Calculated properties

## cubic iridium (Fm-3m, #225), Mo substituting for Ir at the (111) coherent twin boundary
r2SCAN results
remark: not checked against measurements; the reference site may not be converged
segregation energy at the site closest to the fault plane (negative = bound): -0.122 eV
segregation energy at the lowest-energy site near the fault (negative = bound): -0.133 eV